DFT results

Crystal, Case, Functional, Remark, Chain tilt angle from the surface normal [deg]
clean iridium (111) surface, "ordered monolayer of the thiol C12H26S (R-SH → RS* + ½ H2, R = dodecyl), 5.24 molecules per nm², 1 per cell", rev-vdW-DF2, this kind of calculation missed its lab check; such tilts were far too large, 3